Computed values

We ran HSE06 on MnFe$_2$In$_3$ in Cmmm and found that its mean density of states in a window of roughly ±0.4 eV centred on E$_F$ is 0.311 states/eV per atom and its maximum local spin moment is 4.241 μB.